Within MACE-MPA-0 (machine-learned potential), the point defect O_N (next to 3 Ta and 2 Y) in orthorhombic YTa2N4 [Cmcm, no. 63] (1/24 substitution) is found to have an energy of substitution of -2.5 eV.

The point defect Cu_Ti in geikielite (magnesium titanate) [R-3, no. 148] (1/14 substitution) was studied in GGA-PBEsol, where its energy of substitution equals 9.9 eV.